First-principles data

crystal & symmetry & theory & result \\
\hline
AlRu5Y2Si2 & No. 127 & r2SCAN & first-neighbor distance r(Ru–Si) 2.37 angstrom; first-neighbor distance r(Ru–Al) 2.69 angstrom; first-neighbor distance r(Y–Si) 2.80 angstrom \\
VCuRbTe3 & No. 11 & r²SCAN+rVV10 & first-neighbor distance r(Cu–Te) 2.54 angstrom; first-neighbor distance r(V–Te) 2.69 angstrom; first-neighbor distance r(Rb–Te) 3.59 angstrom \\
SrMoO3(HAsO4)·H2O & No. 15 & r2SCAN & first-neighbor distance r(H–O) 0.97 angstrom; first-neighbor distance r(As–O) 1.67 angstrom; first-neighbor distance r(Mo–O) 1.73 angstrom; first-neighbor distance r(Sr–O) 2.46 angstrom \\
Rh3PtIn4 & I4/mmm & r2SCAN & first-neighbor distance r(Rh–In) 2.78 angstrom; first-neighbor distance r(Pt–In) 2.80 angstrom \\
MnCuK2S4 & No. 70 & r2SCAN & first-neighbor distance r(Mn–S) 2.13 angstrom; first-neighbor distance r(Cu–S) 2.28 angstrom; first-neighbor distance r(K–S) 3.30 angstrom \\
RuNi2AgO6 & No. 146 & r²SCAN+U & first-neighbor distance r(Ru–O) 1.90 angstrom; first-neighbor distance r(Ni–O) 1.98 angstrom; first-neighbor distance r(Ag–O) 2.14 angstrom \\
Co2NaAs3O10 & No. 2 & r²SCAN+U & first-neighbor distance r(As–O) 1.65 angstrom; first-neighbor distance r(Co–O) 2.04 angstrom; first-neighbor distance r(Na–O) 2.34 angstrom \\
aluminium bromide & No. 12 & r²SCAN+rVV10 & first-neighbor distance r(Al–Br) 2.50 angstrom \\